crystal & space group & method & result \\
\hline
Rb(O$_2$)F$_2$ & P$\bar{1}$, no. 2 & r2SCAN+rVV10 shifted to the HSE06 gap & refractive index n (λ → ∞) 1.98; ion-clamped dielectric constant 3.92; Δn(λ → ∞) 1.338; birefringence Δn at 589 nm 3.050; optical absorption edge at 1 μm⁻¹ (direct transitions only) 2.36 eV; calculated absorption onset relative to the band gap 0.04 eV \\
Ir$_2$Se$_3$ & R$\bar{3}$c, no. 167 & DFT (r2SCAN) & first-neighbor distance r(Ir–Se) 2.48 angstrom \\
Ca$_2$MnRh$_4$P$_3$ & P$\bar{4}$m2, no. 115 & DFT (r2SCAN) & maximum local spin magnetic moment μ$_{spin}$ within a sphere 3.56 μB \\
Ba$_2$Au$_3$Ga$_4$Sn & P$\bar{4}$m2, no. 115 & DFT (r2SCAN) & hyperbolic spectral bandwidth Δ(ħω) 0.00 eV; average imaginary part of the interband relative permittivity (800–2500 nm) 38 \\
C9H7NS2 & P21/c & r2SCAN+rVV10 shifted to the HSE06 gap & refractive index n (λ → ∞) 1.95; ion-clamped dielectric constant 3.80; n at 589 nm 2.04; Δn(λ → ∞) 0.470; birefringence Δn at 589 nm 0.550; Abbe number V$_d$ 13 \\
K2MgSn2S6 & C2/m & r2SCAN+rVV10 & energy separation ΔE to the next valence band 0.04 eV \\
Ti$_4$V$_2$In$_3$C$_3$ & C2/c, no. 15 & DFT (r2SCAN) & cell volume per atom 14.4 Å3/atom \\
SrCaS6 & C2 & DFT (r2SCAN) & m$_e$* (DOS) 1.0 mₑ; effective conduction band density of states (300 K) 2.5e+19 per cm³; energy separation to the next conduction band 0.06 eV; hole eff. mass 0.81 mₑ; hole DOS effective mass 0.79 mₑ; VB effective density of states at 300 K 1.8e+19 per cm³ \\
TiTeSe4 & C2/m & r2SCAN+rVV10 shifted to the HSE06 gap & calculated absorption onset relative to the band gap 0.34 eV; optical absorption edge at 10 μm⁻¹ (direct transitions only) 1.01 eV; limiting efficiency of a 0.5-micrometre-thick solar cell based on the direct absorption spectrum 12.3 % \\
Ba$_3$Sr$_8$Ca$_3$ & C2/m, no. 12 & DFT (r2SCAN) & average Bader volume of Ba 53.1 Å³; average Bader volume of Sr 54.0 Å³; average Bader volume of Ca 66.4 Å³ \\
BaSr$_2$PbF$_8$ & I4/mmm, no. 139 & r2SCAN shifted to the HSE06 gap & ordinary index n$_o$ at 589 nm (E ⊥ c) 1.58; refractive index n in the crystallographic c direction at λ = 589 nm 1.59 \\
LaYCu2 & Amm2 & DFT (r2SCAN) & average Bader volume of La 25.1 Å³; average Bader volume of Y 18.9 Å³; average Bader volume of Cu 24.5 Å³ \\
Fe$_2$TiIn & P4/mmm, no. 123 & DFT (r2SCAN) & V$_{zz}$ at the Fe nucleus -3.53 ×10²¹ V/m²; asymmetry parameter of the electric field gradient at Fe 0.11; V$_{zz}$ at the Ti nucleus -1.79 ×10²¹ V/m²; asymmetry parameter of the electric field gradient at Ti 0.00; size of the Ti NMR quadrupolar coupling C$_Q$ 10.7 MHz; position of the highest-frequency peak in the titanium NQR spectrum 2.29 MHz \\
Ca2Ag5Ga2 & P4/mmm & DFT (r2SCAN) & hyperbolic spectral bandwidth Δ(ħω) 0.00 eV; average imaginary part of the interband relative permittivity (800–2500 nm) 34 \\
Sr2Au4SnGe3 & P-4m2 & DFT (r2SCAN) & average Bader volume of Sr 19.1 Å³; average Bader volume of Au 25.9 Å³; average Bader volume of Sn 23.0 Å³; average Bader volume of Ge 19.6 Å³ \\
ordered Rb$_{0.5}$K$_{1.5}$CrO$_4$ & P$\bar{3}$m1, no. 164 & hybrid DFT (HSE06) & calculated E$_g$ (direct) 4.60 eV; calculated band gap with SOC 4.52 eV \\